DFT results

SevenNet-0 (machine-learned potential) run on BaN₂O₄SrTa₂ in I4mm (remark: doubtful: the cell and its end members may not have kept one structure) finished: energy of mixing from SrTaNO2 and BaTaNO2 in the P4mm structure = 4.369 meV/atom
LDA run on CuVZr in Imma, with the lattice vectors of ZrVIr finished: magnetic moment = 0.00 μB/atom